Compound & Space group & Case & Method & Remark & Result \\
\hline
NiCu2Zn3 & P4/mmm & (110) surface, 7.5 Å film & r2SCAN meta-GGA & - & work function 4.46 eV \\
HfSn2S3Se3 & R3 & sheet, 1 layer & rVV10 & doubtful & ionization energy 6.12 eV \\
tetragonal RuNi$_4$ & I4/m, #87 & (110) facet, film 7.9 angstroms in thickness & HSE06 hybrid DFT & - & calculated band gap 0.00 eV \\
orthorhombic Ti$_2$MnRh$_2$AuAlGa & I2$_1$2$_1$2$_1$, #24 & - & r2SCAN meta-GGA & - & density of states within about 0.4 eV of the Fermi level 0.380 states/eV per atom; energy of mixing from Ti2MnRh2AuGa2 and Ti2MnRh2AuAl2 in the P-4m2 structure -0.674 meV/atom \\
tetragonal Mo$_5$Al$_3$ & I4/mcm, #140 & - & HSE06 hybrid DFT & doubtful: it includes the strain energy of another functional's geometry & formation energy -0.13 eV/atom \\
tetragonal BaAgSF & P4/nmm, #129 & (100) facet, film 16.8 angstroms in thickness & PET-OMat-S (machine-learned potential) & - & surface energy 0.52 J/m2 \\
TiMoS4 & Cm & sheet, 2 layers & HSE06+D3(BJ) & doubtful: this k-mesh is coarse for a metal & electron affinity 6.08 eV \\
rhombohedral BaCu$_4$As$_2$ & R-3m, #166 & - & WC & - & density of states within about 0.2 eV of the Fermi level 0.292 states/eV per atom \\